Computed values

## tungsten telluride, sheet, two layers, parallel, Te over Te
rev-vdW-DF2 results
ionization potential: 4.9 eV

## ZrAsBr, sheet
r²SCAN results
remark: doubtful
ionization potential: 5.5 eV

## germanium carbide, sheet
LDA results
ionization potential: 4.8 eV

## bismuth(III) telluride, sheet, two layers, turned 180°, Te over Te
r2SCAN+D3(BJ) results
ionization potential: 5.3 eV

## indium monoselenide, sheet, two layers, turned 180°, Se over a hollow
rev-vdW-DF2 results
ionization potential: 5.8 eV

## Bi2SSe2, sheet, two layers, parallel, Se over Bi
HSE06+D3(BJ) results
ionization potential: 6.0 eV

## molybdenum ditelluride, sheet, two layers, turned 180°, Te over Mo
HSE06 results
ionization potential: 5.2 eV

## molybdenum disulphide, sheet, two layers, turned 180°, S over S
optB86b-vdW results
ionization potential: 5.8 eV

## GeBi2Te4, sheet, two layers, parallel, Te over Bi
LDA results
ionization potential: 5.2 eV

## CdCl2, sheet, two layers, turned 180°, Cl over a deeper Cl
PBE+D3 results
ionization potential: 8.0 eV

## Ge2SbScSe5, sheet
r²SCAN results
remark: doubtful
ionization potential: 5.0 eV

## ordered In0.5Ga0.5S, sheet, two layers, turned 180°, S over S
HSE06+D3(BJ) results
remark: doubtful
ionization potential: 6.3 eV

## Cd2AsBr, sheet, two layers, turned 180°, Cd over Cd
HSE06 results
remark: doubtful
ionization potential: 4.8 eV

## PbCl2, sheet
PBEsol results
ionization potential: 7.4 eV

## MoSSe, sheet, two layers, parallel, Se over S
PBE+D3(BJ) results
remark: doubtful
ionization potential: 6.0 eV

## WSSe, sheet, two layers, parallel, S over Se
LDA results
remark: doubtful
ionization potential: 4.7 eV

## ZrSSe, sheet, two layers, parallel, S over Se
LDA results
remark: doubtful
ionization potential: 6.0 eV

## gallium(II) selenide, sheet, two layers, turned 180°, Se over a hollow
PBE+D3(BJ) results
ionization potential: 5.5 eV

## PbHgTe2, sheet, two layers, parallel, Te over Te
HSE06 results
remark: doubtful: the k-mesh, or the interpolation on it, may be too coarse
ionization potential: 5.3 eV

## ZrNBr, sheet, two layers, turned 180°, Br over N
r2SCAN+rVV10 results
ionization potential: 6.5 eV

## Sb2SeTe2, sheet, two layers, parallel, Te over Te
LDA results
remark: doubtful
ionization potential: 5.3 eV

## platinum diselenide, sheet, two layers, parallel, Se over a deeper Se
HSE06@PBE results
ionization potential: 5.0 eV

## ordered GaSe0.5S0.5, sheet, two layers, parallel, S over Ga
PBEsol+D3 results
remark: doubtful
ionization potential: 5.4 eV

## InS, sheet
LDA results
ionization potential: 6.6 eV

## PtO2, sheet, two layers, parallel, O over O
HSE06@PBE results
ionization potential: 8.1 eV

## Sb2SSeTe, sheet, two layers, turned 180°, Te over Sb
PBE+D3 results
remark: doubtful
ionization potential: 5.8 eV

## Bi2SeTe2, sheet, two layers, parallel, Te over Bi
LDA results
ionization potential: 5.3 eV

## tungsten disulphide, sheet, two layers, parallel, S over S
PBEsol0 results
ionization potential: 6.3 eV

## lead(II) selenide, sheet
rVV10 results
remark: doubtful
ionization potential: 6.4 eV

## SnSSe, sheet, two layers, parallel, S over Se
r2SCAN+D3(BJ) results
remark: doubtful
ionization potential: 6.0 eV

## BiSbSe2Te, sheet
PBEsol+D3(BJ) results
ionization potential: 5.5 eV

## WSeTe, sheet
rSCAN results
remark: doubtful
ionization potential: 5.5 eV